Calculated properties

Calculations on gaseous NbCl5(PMe3)⁺ (doublet, cation of: pentachloro(trimethylphosphine)niobium) with ωB97X-D3(BJ) yield a Hirshfeld atomic charge of Nb of 0.71 e, a lowest Cl Hirshfeld atomic charge of -0.14 e, a most positive Cl net atomic charge by Hirshfeld partitioning of 0.00 e, a Hirshfeld charge of the P(CH3)3 ligand of 0.80 e, a Nb Hirshfeld spin population of 0.03 and a minimum stockholder (Hirshfeld) spin population at an individual Cl atom of 0.01.
With HSE06, we obtain for an O vacancy near the interface of Si2N2O on Si(001) (1.9 Å into the amorphous Si2N2O from interface 1, at a site bonded to 2 Si) (remark: one site in one model; a metastable level; this method missed its lab check) a trap energy ET − EV for the +2/+1 transition, referenced to the Si valence band of 0.49 eV, a depth of the (+2/+1) transition level below the Si conduction band edge of 0.64 eV, an ε(+2/+1) − E_VBM, a-Si₂N₂O of 2.06 eV and an energy from the +2/+1 transition level up to the amorphous Si₂N₂O CBM of 2.95 eV.
With HSE06, we obtain for Mg at the Al position in ordered AlSb₀.₇₅As₀.₂₅ (P4̄3m) (an ordered alloy) a r_min(Mg–As), charge state q = 0 of 2.56 Å and an off-centre displacement of the Mg atom at charge 0 of 0.14 Å.
With r²SCAN on HSE06 geometries, we obtain for Re on Sn's site in rutile SnO2 (P42/mnm) (charge +2, spin 1/2, about D2h symmetry, nucleus: Re with 6 O at 1.89 to 1.94 Å, part of the defect and with the most spin) a local spin population from Voronoi analysis of 0.740 electrons.
Calculations on Zn at the Ta position in rock-salt tantalum carbide (Fm3̄m) with PBEsol (remark: not checked against measurements) yield an isotropic elastic dipole (positive for lattice expansion) of -1.0 eV.
With r²SCAN+rVV10, we obtain for an N atom (in C2H6N; bonded to 2 C, and to Si of the surface) of reacted Sn(NMe2)4 (split into C6H18N3Sn (on Ni and Si) and C2H6N (on Si)) on pristine NiSi(010) in the Pnma setting with b as the smallest lattice parameter (coverage 0.44 per nm²) (remark: the thin slab distorts; the surface is metastable, as it has a lower form; other products may be lower) a min. N-C bond distance of 1.45 Å, a largest bond length d(N–C) of 1.47 Å, a N–Si(surf) bond length of 1.78 Å and a Δz above the uppermost heavy atom of the adsorbate-free surface of 2.0 Å.
Calculations on wurtzite AlN co-doped with Ca (16.7% of cation sites) and Ti (16.7% of cation sites) ((0001) film at +2% biaxial strain, one quasi-random Al32Ca8Ti8N48 cell, uniform polarization reversal through the layered hexagonal structure) with r²SCAN+rVV10 yield an average displacement of the anions with respect to the cations of 1.030 Å and a mean effective charge of an anion over its switching displacement of -3.13 e.
With G0W0@ωB97X-D3(BJ)//ωB97X-D3(BJ), we obtain for gaseous Y(iPr-fmd)2 (name: bis(N,N'-diisopropylformamidinato)yttrium) (remark: not checked against measurements) an electron binding energy of occupied level 13, numbered downward from the highest with degenerate levels taken together of 13.5 eV, an electron binding energy of occupied level 14, numbered downward from the highest with degenerate levels taken together of 13.7 eV, an electron binding energy of occupied level 15, numbered downward from the highest with degenerate levels taken together of 14.4 eV, an electron binding energy of occupied level 16, numbered downward from the highest with degenerate levels taken together of 14.6 eV, an electron binding energy of occupied level 17, numbered downward from the highest with degenerate levels taken together of 15.1 eV and an electron binding energy of occupied level 18, numbered downward from the highest with degenerate levels taken together of 16.4 eV.
With PBEsol ΔSCF on r²SCAN geometries, we obtain for F at the S position complexed with Re at the Mo position in molybdenite (molybdenum disulfide) (P6₃/mmc) (2H polytype, at the measured lattice, charge 0, atom: Mo with 1 F at 2.14 Å and 5 S at 2.39 to 2.41 Å, 2.1 Å from the defect) (remark: such values missed their lab check, which had only other elements) a Mo 3d core-level shift relative to the perfect crystal of 0.21 eV.
With LAK on r²SCAN geometries, we obtain for an In atom (bonded to 5 O; 2.86 Å from the defect) at interstitial H (charge -1; as H on metal; nearest metals In at 1.9 Å, In at 2.0 Å, In at 2.9 Å, Zn at 3.1 Å and Zn at 3.4 Å) in amorphous ternary oxide containing indium and zinc in a mole ratio of 5 to 1 (remark: such values missed their lab check, which had only other elements; a learned potential made the glass; usually not the lowest form at this charge) a ¹¹⁵In quadrupolar coupling constant C_Q of 272 MHz.
Calculations on Ba on C's site in C (Fd-3m) (charge +2, 2 unpaired electrons, no free-carrier scattering, 1e20 defects/cm³) with r²SCAN + T-matrix and Boltzmann transport (remark: this method missed its lab check on dopants that give free carriers; leaves out scattering by the defect's spin or reorientation) yield a suppression of the phonon thermal conductivity at 300 K of 83 % and a defect contribution to the thermal resistivity at 300 K of 2.1 m K/kW.
Calculations on an ordered monolayer of the phosphonic acid C6H2F5O3P (R-PO(OH)2 → RPO3H* + ½ H2, R = pentafluorophenyl) on bare Ir(111) surface with r²SCAN+rVV10 on rev-vdW-DF2 geometries (remark: not checked against measurements; a thicker slab probably binds a little more strongly; a small difference, which magnifies errors) yield a differential reaction energy per molecule from 2.62 to 3.14 molecules/nm² (negative = favorable) of -2.7 eV and a differential reaction energy per molecule from 3.14 to 3.93 molecules/nm² (negative = favorable) of -2.3 eV.
With CCSD(T)//ωB97X-D3(BJ), we obtain for dissociative ionization of gaseous HfCl₄(OH₂) to HfCl₄⁺ + H₂O + 2e⁻ by electron impact (remark: not checked against measurements) a thermodynamic threshold (T = 0 K) of 12.14 eV.
With PBE0-D3(BJ) on r²SCAN+rVV10 geometries, we obtain for the reaction Mg-O + HF → Mg-F + H-O of one molecule with one Mg-O bond in amorphous CaMgSi₂O₆ network (at one 1.9 Å bond picked for a low transition state, with the attacked Mg bonded to 4 O, and the leaving O to 1 Si and 1 Mg at an angle of 141° to the bond) (remark: the same calculation in r2SCAN+rVV10 missed its lab check on reaction energies; a learned potential made the glass; other bonds change too; the search is unsure in glasses with a metal; the molecule falls apart with no barrier; the attacked bond doesn't fully break) a ΔE_rxn (vs. free molecule + empty glass, negative = favourable) of -1.00 eV.
With transition-state theory on r²SCAN+rVV10 with PBEsol's prefactor, we obtain for a F adatom on Rh(110) (remark: this method missed its lab check on barriers; the slab's magnetism may be an artefact; only a scale, as the barrier is under 3 kT) a hopping rate per path in the easiest direction at 400 °C of 5.1e+11 s⁻¹.
With HSE06, we obtain for Cr at the Mg position in magnesium oxide (charge +2, spin 1, about C2h symmetry, nucleus: Mg with 6 O at 2.06 to 2.14 Å, 3.01 Å from the atom with the most spin, mean of 8 alike) (remark: the isotropic part lacks core polarization) an isotropic hyperfine constant a(²⁵Mg) of -0.78 MHz and an anisotropic ²⁵Mg hyperfine coupling constant b (A∥ = a + 2b) of -0.20 MHz.
Calculations on the reaction Si2H6* → 2 SiH3* on Ni-terminated δ-Ni2Si(100) (axes b < a < c) precovered with 2.9 CH2CHCH2 per nm² (1.05 nm² cell) with rev-vdW-DF2 (remark: this method missed its lab check on clean surfaces' barriers; the layer rearranges into a higher form than its reference, and a lower one may exist; only an estimate, as no saddle converged) yield an Ea,rev (from separately adsorbed products) of 1.27 eV and a transition-state energy referenced to the vapor-phase reactant of -1.04 eV.
Calculations on the etch step (*Si)Ge(OH)3 + H2O(g) + H2O(g) → *SiH + Ge(OH)4(g) + H2O(g) (H2O breaking the last Ge-Si back bond, with a second H2O as the proton's relay; once the site has reacted with 2 H2O) on (100) surface of Si₀.₅Ge₀.₅ in the 2×1 reconstruction with one H at each end of every dimer (at the Ge that starts bonded to O at 1.78, O at 1.79, O at 1.80 and Si at 2.40 Å, whose 2.40 Å bond breaks, 1.22 nm² cell) with HSE06-D3(BJ)//r²SCAN+rVV10 (remark: r2SCAN+rVV10 missed its lab check on barriers; may include the relief of strain in an etched pit; one random arrangement of the alloy; the relay never takes the proton) yield an energy barrier for the back reaction from the adsorbed product complex of 1.89 eV.
Calculations on an O atom (neighbours Zn at 2.00 Å (which has 4 O), Zn at 2.01 Å (4 O), Zn at 2.05 Å (4 O), Zn at 2.06 Å (4 O); 2.86 Å from the defect) at an O vacancy (charge +2; the missing O was bonded to 1 Ga and 3 Zn; nearest metals Zn at 2.2 Å, Zn at 2.4 Å, Zn at 2.8 Å, Ga at 2.9 Å and Ga at 3.1 Å) in amorphous ternary oxide containing gallium and zinc in a mole ratio of 1 to 5 with LAK on r²SCAN geometries (remark: such values missed their lab check; a learned potential made the glass; includes a lasting rearrangement of the glass) yield an electric quadrupole coupling constant C_Q of the O-17 nucleus of 0.76 MHz and an electric-field-gradient (EFG) asymmetry η of 0.87.
With r2SCAN, we obtain for the polar Pca2₁ phase of ZrO₂ with 6.25 cat.% Ga and compensating vacancies on 1.56% of O sites ((001) film at -2% biaxial strain, one quasi-random Zr30Ga2O63 cell, uniform polarization reversal through the tetragonal structure) (remark: not checked against measurements) a barrier height for polarization switching of 44.8 meV per formula unit, an end-point energy difference of the switching path (final minus initial) at fixed dopant arrangement of 39.7 meV per formula unit and a half the switched polarization along c of 49.9 μC cm⁻².
With PBEsol on r²SCAN geometries, we obtain for K migration by the vacancy mechanism in TiSi (Pnma) (on Si's site, paired with a vacancy of Si, axes b < c < a) (remark: the same calculation in r2SCAN missed its lab check; an upper bound) an extrinsic diffusion activation energy (fixed vacancy concentration) of 0.75 eV.
Calculations on scandium-doped HfO₂, antipolar orthorhombic phase (Pbca), 6.25% of cation sites doped, 1.56% of oxygen sites vacant as compensation (clamped to the polar phase's (001) plane at -2% biaxial strain, in its own lowest orientation, one quasi-random Hf30Sc2O63 cell) with r²SCAN+rVV10 yield a cell volume normalised by the number of cation sites of 32.89 Å³ and a mean biaxial stress (tension positive) of -0.3 GPa.
Calculations on K on Ga's site in beta-Ga2O3 (C2/m) (charge +1, spin 3/2, on the Ga site with 4 O at a mean 1.84 Å, about C1 symmetry, nucleus: O with 3 Ga at 1.86 to 2.05 Å, 5.41 Å from the atom with the most spin) with DD-PBE0 on HSE06 geometries (remark: a lower, rearranged state exists) yield an isotropic hyperfine interaction with the oxygen-17 nucleus of -17.8 MHz, an anisotropic ¹⁷O hyperfine coupling constant b (A∥ = a + 2b) of -11.3 MHz, an oxygen-17 quadrupole coupling constant (QCC) of 2.14 MHz and a local spin population from Voronoi analysis of 0.197 electrons.
With r²SCAN on HSE06 geometries, we obtain for a P-on-Ga antisite defect in gallium phosphide (charge -1, spin 1/2, about C3v symmetry, nucleus: Ga with 4 P at 2.35 to 2.36 Å, 6.93 Å from the atom with the most spin, mean of 3 alike) a local spin population from Voronoi analysis of 0.004 electrons.
With r²SCAN ΔSCF, we obtain for Ba on Hf's site next to Ta on Hf's site in monoclinic HfO2 (P21/c) (charge -1, atom: O with 1 Ta at 1.93 Å, 1 Hf at 1.97 Å, 1 O at 2.32 Å and 1 Ba at 2.36 Å, 1.9 Å from the defect) (remark: such values missed their lab check) an oxygen 1s core-electron binding energy minus its value at the same site in the defect-free lattice of -0.22 eV, an O 1s core-level shift with respect to the site-averaged pristine bulk value of -0.46 eV, an O 1s BE shift due to initial-state effects, relative to the same lattice site in the pristine bulk of -0.15 eV and a final-state relaxation contribution to the O 1s BE shift from the perfect-lattice value at the same site of -0.07 eV.
With transition-state theory on r²SCAN+rVV10, we obtain for an isolated Cu adatom on the single-layer Al0.75Cu0.25/Al(111) surface alloy (remark: not checked against measurements; the adatom is partly embedded, or the surface buckles under it; the added element's arrangement is assumed) a hopping rate per path in the easiest direction at 25 °C of 0.042 s⁻¹, a hopping rate per path in the easiest direction at 100 °C of 27 s⁻¹, a hopping rate per path in the easiest direction at 250 °C of 45000 s⁻¹ and a hopping rate per path in the easiest direction at 400 °C of 2.7e+06 s⁻¹.
With r²SCAN molecular dynamics, we obtain for a recoiling Ga atom in GaSb (F-43m) (bonded to 4 Sb, 144-atom cell at 0 K, kicked along [0.27 -0.77 1], 48° from pointing at a bonded neighbour, on a line that passes 1.1 Å from the Ga atom 4.2 Å ahead, one trajectory after a recoil of 7.57 eV) an elapsed time t at peak PE of 232.9 fs, a recoil atom displacement at peak potential energy of 4.47 Å, a shortest Ga-Ga interatomic distance in the supercell during the trajectory of 2.54 Å, a Ga–Sb distance of closest approach in the simulation cell of 2.20 Å and a shortest Sb-Sb interatomic distance in the supercell during the trajectory of 3.19 Å.
With r²SCAN+rVV10, we obtain for the reaction Y* + F* + HI(g) → YI* + HF(g) at a top Y atom (originally bonded to 3 O and 3 F) on fluorinated (111)-oriented slab of bixbyite Y₂O₃ with 3.1 × 10¹⁴ fluorine atoms per cm² (1.94 nm² cell) (remark: not checked against measurements; a state may be metastable) a reaction energy of the ligand's uptake of 0.07 eV.
With PBEsol ΔSCF on HSE06 geometries, we obtain for a Zn atom (bonded to 4 O at 1.96 to 2.08 Å; 2.0 Å from the defect's centre; 0.1 Å into the amorphous In3GaZn2O8 from the interface) at an O vacancy (charge +2; 0.4 Å into the amorphous HfO2 from the interface) in a stack of a-HfO₂ on a-In₃GaZn₂O₈ (remark: atoms' shifts narrowly missed their lab check; one small model of the interface; includes a wider rearrangement of the stack; atoms move off their sites) a Zn 2p binding energy shift relative to the average inside the defect-free amorphous In₃GaZn₂O₈ of 0.62 eV, a ΔE_init(Zn 2p) relative to the mean binding energy inside defect-free a-In₃GaZn₂O₈ of 0.78 eV and a core-hole relaxation contribution to the Zn 2p chemical shift vs. the defect-free a-In₃GaZn₂O₈ interior average of -0.16 eV.
Calculations on the etch step (*O)2SiF2 + HF(g) + H2O(g) → (*O)SiF3 + *OH + H2O(g) (HF breaking the Si-O back bond, with H2O as the proton's relay; once the site has reacted with 1 HF) on amorphous SiO2 with 1.4 free OH per nm² (at the Si that starts bonded to F at 1.58, F at 1.58, O at 1.59 and O at 1.61 Å, whose 1.61 Å bond breaks, 1.45 nm² cell) with r²SCAN+rVV10 (remark: one patch of a glass that a learned potential made; one site of one small amorphous model; the surface is metastable, as it has a lower form) yield a calculated E_gap (thin slab, incl. surface states, before reaction) of 6.00 eV.
With r²SCAN-D4//ωB97X-D3(BJ), we obtain for the pre-reaction complex of the gas-phase insertion CoCl₂ + SiCl₂ → Co(SiCl₃)Cl (quartet) (remark: not checked against measurements) a 298 K enthalpy referenced to the isolated reactants of -125.0 kJ mol⁻¹.
With HSE06 ΔSCF on r²SCAN+rVV10 geometries, we obtain for an N atom (bonded to 3 H, and to Ge of the surface) of intact adsorbed NH3 on bare Ge(100), with buckled dimers (p(2×2)) (coverage 0.78 per nm²) a N 1s binding energy (referenced to the vacuum level of the adsorbate-free surface, calibrated to one measured line) of 406.16 eV.